Compound; Symmetry; Functional; Atomic volume [Å^3/atom]
Bi2NiHfO6; Pc; r2SCAN+U+rVV10; 13.2
Ni2Sc2O5; P-1; r2SCAN+U; 10.2
HfTi2N4; C2/c; DFT (r2SCAN); 11.5
Au2Ir2Te5; P2_1/m; r2SCAN+rVV10; 23.7